DFT results

Formula  Symmetry  Method  Longitudinal wave speed cL in a polycrystal [km/s]  vt (polycrystal) [km/s]  θD^el [K]
RuPd₃Al₄  Im3̄m  GGA-PBEsol  5.668  2.579  361.1